First-principles data

GFN1-xTB (tight binding) run on Ti₂CN (P4/mmm) finished: volume = 9.5 Å³ per atom
PBEsol run on Mg2Cd3Zn3O8 (P3m1) finished: energy of formation = -1.58 eV per atom
HSE06@PBE run on Cd2SeTe (P-4m2), +3% biaxial strain in the (001) plane finished: calculated smallest direct gap = 1.126 eV
SevenNet-l3i5 (machine-learned potential) run on Ge₅Sn (P2/m), +2.4% biaxial (001) strain at constant perpendicular cell length finished: energy relative to the unstrained cell = 10.71 meV/atom, mean in-plane stress, positive in tension = 2.665 GPa
r2SCAN run on PtSTe (P3m1) finished: density of states within about 0.2 eV of the Fermi level = 0.225 states/eV per atom, mean Fermi velocity = 4.585 10⁵ m/s
PBEsol run on hcp La finished: lattice constant a = 3.655 Å, lattice constant c = 5.993 Å, density = 6.654 g/cm³, mean distance to the nearest neighbour = 3.655 Å, shortest distance from La to another atom = 3.655 Å [experimental value: La (phase not stated): density = 6.15 g/cm³ (293 K, one allotrope, not named)]
MACE-MPA-0 (machine-learned potential) run on MnFe₂Pt₃Ni₆ (Pmm2) finished: volume = 12.6 Å³ per atom
PBE run on TiMo₃CN₃ (P3m1), -2.25% biaxial (11-20) strain at constant perpendicular cell length finished: calculated band gap = 0.00 eV
PBE run on EuSnN₂ (P3m1) finished: lattice constant a = 3.752 Å, lattice constant c = 6.030 Å, density = 6.748 g/cm³, mean distance to the nearest neighbour = 2.171 Å, shortest distance from Eu to its first shell of neighbours = 2.325 Å, longest distance from Eu to its first shell of neighbours = 2.520 Å
optB88-vdW run on Au₂Ag₃In₅Ga₂ (Cm) (remark: doubtful: it includes the strain energy of another functional's geometry) finished: energy of formation = 0.03 eV per atom
PBEsol run on InSc₂BN₄ (Cm) finished: mean distance from the Sc site to its 4 nearest neighbours = 2.083 Å
r²SCAN+rVV10 run on HfZrMoN3 (P3m1) finished: density of states within about 0.4 eV of the Fermi level = 0.482 states/eV per atom
PET-OMAD-S (machine-learned potential) run on SrAu₂ZrSe₄ (Imm2) (remark: without LO-TO splitting) finished: top optical phonon = 246 cm⁻¹
r²SCAN+rVV10 run on CsKY₂Cd₂N₄ (I-42m), +1.6% biaxial (001) strain at constant perpendicular cell length finished: calculated band gap = 0.38 eV
LDA run on SiC (P-6m2), (0001) in-plane biaxial strain of +3.6% finished: calculated band gap = 1.02 eV [experimental value: unstrained SiC (6H): band gap = 3.0 eV (indirect, approximate)]
PBE run on InGa₂P₃ (Cm), +1.5% strain applied along the [100] axis finished: mean electron mass = 0.12 electron masses
LDA run on SeS₂ (C2), C2 ordering, 67% unlike pairs finished: volume = 21.4 Å³ per atom
r2SCAN run on Pb₄Sb₂S₅Te₂ (R-3m), -0.8% strain applied along the [1-100] axis finished: mean electron mass = 0.13 electron masses
PBEsol run on Ga₅AlP₃As₃ (Pmm2) finished: longest distance from Ga to its first shell of neighbours = 2.436 Å
PBEsol run on TaNbN₂ (Imm2), (100) in-plane biaxial strain of -3% finished: density of states within about 0.2 eV of the Fermi level = 0.077 states/eV per atom, energy relative to the unstrained cell = 48.95 meV/atom, mean in-plane stress, positive in tension = -25.14 GPa
vdW-DF2 run on LaAu (Cmcm), +1% biaxial strain in the (001) plane finished: volume = 30.5 Å³ per atom
PBE+D3(BJ) run on Sc₂TeSe (P3m1), (0001) in-plane biaxial strain of -0.8% finished: lattice constant a = 3.814 Å, lattice constant c = 22.52 Å, density = 5.208 g/cm³, mean distance to the nearest neighbour = 2.764 Å, shortest distance from Se to its first shell of neighbours = 2.602 Å, longest distance from Se to its first shell of neighbours = 2.804 Å
r²SCAN+D3(BJ) run on LiInPCl (P2/m), pressurized to 3 GPa finished: volume = 19.0 Å³ per atom
PW91 run on WZ GaAs, +0.75% strain applied along the [0001] axis finished: energy relative to the unstrained cell = 0.459 meV/atom, uniaxial stress, positive in tension = 0.960 GPa